Computed values

Ga2LuY3B2 (Cm) | DFT-PBEsol (remark: doubtful: the cell and its end members may not have kept one structure) | ΔH_mix relative to Y3LuB4 (Cm) and Y3LuGa4 (Cm) 195.4 meV per atom